Calculated properties

Crystal	Symmetry	System	Functional	Remark	Result
the reaction CH2CCHCCH* → CH2CCHCC* + H* on Al-terminated NiAl(100)	-	-	RPBE//rev-vdW-DF2	not checked against measurements	reaction energy with each species adsorbed separately 0.55 eV
2H-aluminum nitride	-	Zn_Al-Y_Al complex, charge +1, spin 1, about C1 symmetry, nucleus: Al with 4 N at 1.85 to 1.88 Å, 1.87 Å from the atom with the most spin	PBEsol on HSE06 geometries	-	²⁷Al quadrupolar coupling constant -4.33 MHz; ∫(ρ↑ − ρ↓) dV over the atom's Voronoi cell -0.001 electrons
amorphous sp²-bonded BN	-	reaction B-N + HBr → B-Br + H-N of one molecule with one B-N bond, at one 1.48 Å bond picked as typical, with the attacked B bonded to 3 N, and the leaving N to 3 B at angles of 105° and 108° to the bond	rev-vdW-DF2 on r²SCAN+rVV10 geometries	not checked against measurements; the glass is a bond-switching model	pre-reaction complex (PRC) formation energy from the free gas molecule and the empty glass host 0.01 eV
wurtzite GaN	P63mc	In on Ga's site next to Mn on Ga's site, charge 0, spin 2, about Cs symmetry, nucleus: Ga with 4 N at 1.94 to 1.96 Å, 3.13 Å from the atom with the most spin, mean of 2 alike	HSE06	the isotropic part lacks core polarization	gallium-69 hyperfine parameter along the principal axis of weakest coupling 9.16 MHz; ⁶⁹Ga principal hyperfine coupling constant (second largest in magnitude) 9.42 MHz; principal value of A(⁶⁹Ga) with the greatest magnitude 11.5 MHz
hydroxylated α-Al2O3(0001), with 15.3 bridging OH per nm²	-	N atom (bonded to 2 C and Ga; accepting an H bond from O; one of 3 alike) of intact adsorbed Ga(NMe2)3, coverage 0.73 per nm²	HSE06 ΔSCF on r²SCAN+rVV10 geometries	its lab check passed, but had no case like this	N 1s binding energy (referenced to the vacuum level of the adsorbate-free surface, calibrated to one measured line) 402.31 eV
amorphous gallium zinc oxide with an atomic Ga:Zn ratio of 2:1	-	O atom (bonded to 1 Ga and 2 Zn; 3.13 Å from the defect) at interstitial H (charge -1; as a hydroxyl; nearest metals Zn at 2.4 Å, Ga at 2.4 Å, Ga at 2.4 Å, Zn at 2.5 Å and Ga at 2.6 Å)	HSE06 on r²SCAN geometries	such values missed their lab check; a learned potential made the glass; metals trap two of the electrons; includes a lasting rearrangement of the glass	oxygen-17 quadrupolar coupling C_Q 3.62 MHz
monoclinic zirconium oxide	-	Cl_O-C_O complex, charge -2, spin 1/2, on the O site with 4 Zr at a mean 2.21 Å and the O site with 3 Zr at a mean 2.09 Å, about C1 symmetry, nucleus: Zr with 7 O at 2.02 to 2.31 Å, 3.27 Å from the atom with the most spin	DD-PBE0 on HSE06 geometries	hardly checked against measurements for such a metal; the orbital term is left out, and may be large; the isotropic part lacks core polarization	⁹¹Zr dipolar hyperfine term T (A∥ = a_iso + 2T) -0.67 MHz
rutile-based superlattice of TiO₂ and SnO₂ layered parallel to the (100) plane	-	7/1 cation-layer sequence, stress-free, sp. gr. P2/m, ideal rutile axis convention	r²SCAN+rVV10	this method missed its lab check; the rutile cell can't hold a distortion that may lower it; functionals disagree on whether it's polar; undoped rutile TiO2 comes out much too soft	soft-mode frequency ωs in the a direction 172 cm⁻¹; frequency of the b-polarised soft phonon 129 cm⁻¹; soft-mode frequency along the c axis 45 cm⁻¹; relative weight of the soft mode in the phonon part of the permittivity (E ∥ a) 0.13; fraction of the b-axis ionic permittivity due to the soft mode 0.56; soft-mode dielectric strength normalised to the sum over all polar phonons (E ∥ c) 0.42
Ga₂O₃ in the amorphous state	-	Ga atom (bonded to 4 O; 2.65 Å from the defect) at an O vacancy with one H 3.0 Å away (charge -1; as H on metal; the missing O was bonded to 3 Ga; the metals nearest to the vacant site are Ga at 1.0 Å, Ga at 1.8 Å, Ga at 2.5 Å, Ga at 3.0 Å and Ga at 3.2 Å)	LAK on r²SCAN geometries	such values missed their lab check; a learned potential made the glass; metals trap two of the electrons; includes a lasting rearrangement of the glass	C_Q(⁷¹Ga) 37.8 MHz
ruthenium monosilicide (RuSi)	Pm3̄m	vacancy-assisted vanadium migration, substituting for Si, as a complex with a vacant Si site	r2SCAN	not checked against measurements; the lone guest isn't fully relaxed	impurity–vacancy binding energy (positive if attractive) 0.09 eV
the gas-phase ligand exchange CuI + SiH2Cl2 → CuH + SiHCl2I	-	-	collision-limit rate theory on PW6B95-D3(BJ)//ωB97X-D3(BJ)	not checked against measurements; no saddle was found, and the real rate may be far lower; a second search found a slower path, over a saddle	log10 of the upper-bound bimolecular rate constant in cm³/(molecule·s) at 100 °C (high-pressure limit) -22.1; log10 of the upper-bound bimolecular rate constant in cm³/(molecule·s) at 200 °C (high-pressure limit) -19.4; log10 of the upper-bound bimolecular rate constant in cm³/(molecule·s) at 300 °C (high-pressure limit) -17.7; log10 of the upper-bound bimolecular rate constant in cm³/(molecule·s) at 400 °C (high-pressure limit) -16.4
a single Hf adatom at a close-packed step of W(110)	-	-	r²SCAN+rVV10	this method missed its lab check on metal adatoms; the slab's magnetism may be an artefact	adsorption energy at the step foot, relative to the free atom (negative = bound) -7.593 eV
amorphous indium gallium oxide with an atomic In:Ga ratio of 1:5	-	Ga atom (bonded to 5 O at 1.88 to 2.14 Å), undefected host, quenched structure no. 8	r²SCAN with semicore states	such values missed their lab check; a learned potential made the glass	C_Q(⁷¹Ga) -16.7 MHz
amorphous indium zinc oxide with an atomic In:Zn ratio of 1:3	-	O atom (bonded to 1 In and 3 Zn; 2.81 Å from the defect) at interstitial H (charge -1; as H on metal; nearest metals Zn at 1.6 Å, Zn at 1.9 Å, In at 2.2 Å, Zn at 3.0 Å and Zn at 3.1 Å)	HSE06 on r²SCAN geometries	such values missed their lab check; a learned potential made the glass; usually not the lowest form at this charge; the sign means little, as η is near 1	oxygen-17 quadrupolar coupling C_Q -2.08 MHz
zinc blende gallium(III) arsenide	-	Vac_Ga-As_Ga complex, charge -2, spin 1/2, about Cs symmetry, nucleus: As with 4 As at 2.50 to 2.58 Å, part of the defect, 2.58 Å from the atom with the most spin	HSE06	the isotropic part lacks core polarization; in a test radical the isotropic part was over 25% off the all-electron value	⁷⁵As A-tensor principal value closest to zero 2515 MHz; arsenic-75 hyperfine tensor eigenvalue with the middle absolute value 2519 MHz; arsenic-75 hyperfine tensor eigenvalue with the largest absolute value 2567 MHz
tetragonal (P42/nmc) ZrO2 with Mg on 6.25% of the cation sites and compensating vacancies on 3.12% of the O sites	-	clamped to the polar phase's (111) plane at -2% biaxial strain, in its own lowest orientation, one quasi-random Zr30Mg2O62 cell	PBEsol	the same calculation in r2SCAN+rVV10 missed its lab check	energy relative to the antipolar Pbca film -6.4 meV per formula unit
bare tetragonal SrTiO3(001), TiO2-ended	-	ordered monolayer of the sulfonic acid C18H38O3S (R-SO3H → RSO3* + H*, R = octadecyl, H* on a surface anion), packing density 4.95 molecules/nm², 3 per supercell	rev-vdW-DF2	not checked against measurements	energy change per molecule on reaction of the gas with the uncoated surface (negative if energy is released) -3.52 eV; grafting energy per unit area from the vapour onto the ungrafted surface (negative = favourable) -17.4 eV/nm²
ordered Hf₀.₅Zr₀.₅O₂	Pc	W_Hf, polar orthorhombic phase, Hf and Zr in alternate (001) planes, charge +1, spin 1/2, about C1 symmetry, nucleus: O with 1 W at 2.00 Å, 2 Zr at 2.16 to 2.27 Å and 1 Hf at 2.37 Å, 2.0 Å from the atom with the most spin	DD-PBE0 on HSE06 geometries	-	¹⁷O isotropic hyperfine coupling constant 1.86 MHz; uniaxial hyperfine constant b of the oxygen-17 nucleus (A∥ = a + 2b) -4.19 MHz; ¹⁷O quadrupolar coupling constant CQ -2.73 MHz; ∫(ρ↑ − ρ↓) dV over the atom's Voronoi cell 0.026 electrons
alpha-cristobalite SiO₂ (101) surface carrying 4.9 × 10¹⁴ single silanols/cm²	-	band of the antisymmetric Mo-Cl stretch of Cl bonded to Mo (one mode per cell) at the reacting site after the step O-H* + MoCl5 → O-MoCl4* + HCl, A_cell = 1.6 nm²	r²SCAN+rVV10	such values missed their lab check in r2SCAN+rVV10; the product may have lower forms; less sure, as it couples to atoms that were held	harmonic vibrational frequency 432 cm⁻¹; vibrational wavenumber in the harmonic approximation with hydrogen exchanged for deuterium 435 cm⁻¹
the reaction BF* + H* → HF* + B* on Ir(100)	-	-	optB88-vdW//rev-vdW-DF2	not checked against measurements	reaction energy with each species adsorbed separately 1.70 eV
bromine transfer from adsorbed SiBrCH₃ to the Si-terminated HfSi(210) surface (b < c < a setting) to form adsorbed SiCH₃	-	-	harmonic transition-state theory on rev-vdW-DF2	this method missed its lab check on barriers; only an estimate, as no saddle converged	log10 of the rate constant of the forward reaction in s⁻¹ at 200 °C 12.0; log10 of the rate constant of the forward reaction in s⁻¹ at 300 °C 12.1; log10 of the rate constant of the forward reaction in s⁻¹ at 400 °C 12.2; log₁₀(k_−1/s⁻¹), reverse step, per site with θ = 1 for each reacting adsorbate, T = 300 °C 12.4
amorphous indium gallium oxide with an atomic In:Ga ratio of 1:2	-	O atom (bonded to 3 Ga at 1.86 to 1.95 Å), undefected host, quenched structure no. 4	r²SCAN with semicore states	such values missed their lab check; a learned potential made the glass	oxygen-17 quadrupolar coupling C_Q 3.90 MHz
the reaction Ru(cymene)(chd)(g) + 5 CH3CH2OH(g) → Ru(s) + 5 CH3CHO(g) + 8 C2H4(g)	-	chd: 1,3-cyclohexadiene, cymene: p-cymene	ωB97M(2) with measured sublimation enthalpies	the same calculation in ωB97M-V missed its lab check	ΔrH(298 K) 7.34 eV
ordered In₀.₅Ga₀.₅As	-	PKA on the Ga sublattice, single 14.3 eV PKA trajectory in CuAu-ordered zinc blende, 144-atom cell, T = 0 K, struck atom bonded to 4 As, kicked about 3° off [001] and 55° from the nearest bond, line passing 1.9 Å from the As atom 4.6 Å ahead	r²SCAN molecular dynamics	-	PKA displacement at t = 58.21 fs 3.09 Å; PKA displacement at t = 88.92 fs 4.16 Å; PKA displacement at t = 128.84 fs 4.35 Å; PKA displacement at t = 198.32 fs 4.42 Å; PKA displacement at t = 295.82 fs 5.03 Å; PKA displacement at t = 434.85 fs 5.64 Å